At the PET-MAD-S 1.6 (machine-learned potential) level, a neutral Pt-site vacancy (V_{Pt}) (site 4 of 4) in HfPt9Zn2 (P4/mmm, No. 123) (24-atom cell, from the pure elements) shows a defect formation energy of 1.66 eV.
At the HSE06 level, a neutral Ir vacancy in SrCa2Ir (Cmcm) (24-atom cell, from the pure elements) (remark: doubtful: it includes the strain energy of another functional's geometry) shows a defect formation energy of 1.08 eV.
According to HSE06, a neutral U-site vacancy (V_{U}) in UOTe (P4/nmm, No. 129) (24-atom cell, from the pure elements) (remark: doubtful: it includes the strain energy of another functional's geometry) has a defect formation energy of 7.66 eV.
At the LDA level, a neutral Se-site vacancy (V_{Se}) (next to 3 Hg and 1 Zn) in ordered Hg0.5Zn0.5Se (Pmn2_1, No. 31) (32-atom cell, from the pure elements) (remark: doubtful: it includes the strain energy of another functional's geometry) shows a defect formation energy of 1.94 eV.
At the LDA level, a neutral Ga interstitial (Ga_{i}) in NbGaF6 (P312, No. 149) (24-atom cell, from the pure elements) (remark: doubtful: it includes the strain energy of another functional's geometry) shows a defect formation energy of 0.80 eV.
At the HSE06 level, a neutral P-site vacancy (V_{P}) in FrNa2P (Pmmn, No. 59) (32-atom cell, from the pure elements) (remark: doubtful: it includes the strain energy of another functional's geometry) shows a defect formation energy of 2.44 eV.
At the HSE06 level, a neutral C vacancy in Ti5CN4 (I4/mmm) (50-atom cell, from the pure elements) (remark: doubtful: it includes the strain energy of another functional's geometry) shows a defect formation energy of 0.99 eV.
At the r2SCAN+SOC level, neutral Zr on the Sn site (Zr_{Sn}) in Zr6MnSn2 (P-62m, No. 189) (27-atom cell, from the pure elements) (remark: doubtful: it includes the strain energy of another functional's geometry) shows a defect formation energy of 1.93 eV.
At the HSE06 level, neutral Cr on the Sc site (Cr_{Sc}) in ScIn2CrS6 (R3, No. 146) (40-atom cell, from the pure elements) (remark: doubtful: it includes the strain energy of another functional's geometry) shows a defect formation energy of 3.09 eV.
According to SCAN+rVV10, a neutral Ta vacancy in TaFe2Al (P4/mmm) (32-atom cell, from the pure elements) (remark: doubtful: it includes the strain energy of another functional's geometry) has a defect formation energy of 4.89 eV.
At the HSE06 level, neutral In on the As site (In_{As}) (next to 1 Al and 3 In) in InAlAsSb (P3m1, No. 156) (32-atom cell, from the pure elements) (remark: doubtful: it includes the strain energy of another functional's geometry) shows a defect formation energy of 2.69 eV.
According to HSE06, a neutral Cu-site vacancy (V_{Cu}) (next to 10 Cu and 2 Sn) in Cu8Sn (I4/mmm, No. 139) (27-atom cell, Cu-rich) (remark: doubtful: it includes the strain energy of another functional's geometry) has a defect formation energy of 0.57 eV.